Within r2SCAN+rVV10, a Hf atom (in Cl3Hf; bonded to 3 Cl, and to 2 F of the surface) of reacted HfCl4 (split into Cl3Hf (on F) and Cl (on Al)) on Al2O3(1-102) (α phase), fluorinated, with 8.2/nm² terminal and 8.2/nm² bridging F (coverage = 0.82/nm2) (remark: the surface is metastable, as it has a lower form; other products may be lower) is found to have a shortest bond length Hf-Cl of 2.28 Å, a longest bond length Hf-Cl of 2.30 Å, a shortest bond length Hf-F (to the surface) of 2.12 Å, a longest bond length Hf-F (to the surface) of 2.19 Å and a height above the adsorbate-free surface's top heavy atom of 1.7 Å.